tetragonal LaIrAsO [P4/nmm, no. 129] by linear response in PBEsol → total EPC strength 0.46
tetragonal sodium silver oxide (NaAgO) [I4/mmm, no. 139] by DFT (r2SCAN) → net spin moment 0.00 μ_B/atom
monoclinic yttrium gold chloride (YAuCl$_{6}$) [C2, no. 5] by r2SCAN+D4 → volume per atom 29.1 Å³ per atom
Sr3O2(O2) [C2/m] by DFT (r2SCAN) → theoretical density 4.83 g/cm3, energy above the lowest-energy combination of other phases 36 meV/atom
monoclinic Ge$_{3}$TeI$_{2}$Br$_{2}$ [C2, no. 5] by DFT (r2SCAN) → volume per atom 33.5 Å³ per atom
MoAlB MAB phase [Cmcm] by DFT (r2SCAN) → logarithmically averaged phonon energy ħω_log 31.8 meV, electron–phonon coupling constant times mean square phonon energy in r2SCAN 382 meV²
monoclinic Pb$_{2}$SnGeS$_{4}$ [Cm, no. 8] by r2SCAN, averaged at 300 K → avg. m$_{h}$* 1.05 m_e
rocksalt titanium(III) nitride by DFT-PBEsol → electrical resistivity of a square nanowire 8 nm wide at 300 K 18.4 μΩ cm, ρ$_{ph}$(300 K) × density 75.1 μΩ cm g/cm³
HgAsO3 [P-31m] by r2SCAN+rVV10 → theoretical density 6.91 g/cm3, energy above the lowest-energy combination of other phases -8 meV/atom, cohesive energy per atom 3.56 eV atom⁻¹
YOs2SiC [Cmcm] by DFT (r2SCAN) → width of the energy window where the principal components of Re ε differ in sign 0.00 eV, metric chroma (C*) 3, perceptual lightness L* 74, a* (redness/greenness) 2, yellowness (b*) 2, smallest principal value of ħω_p 2.46 eV
trigonal intermetallic Mg$_{2}$Au$_{2}$Sn [P-3m1, no. 164] by DFT (r2SCAN) → enthalpy of formation -0.44 eV atom⁻¹
orthorhombic PO$_{2}$ [Fdd2, no. 43] by hybrid DFT (HSE06) → ε$_{inf}$ 2.46, lowest zone-centre optical mode frequency 34 cm⁻¹, maximum zone-center phonon frequency with LO-TO splitting 1385 cm⁻¹